Computed values

compound	symmetry	case	method	theoretical electronic band gap [eV]	experiment
La8AgGa2	C2/m	(010) surface, 7.7 Å film	HSE06 hybrid DFT	0.00	-
Fe2O3(0001) slab	R-3c, No. 167	slab thickness = 6.6 Å	WC	0.00	bulk Fe2O3 (α, R-3c): band gap = 2.2 eV (pure)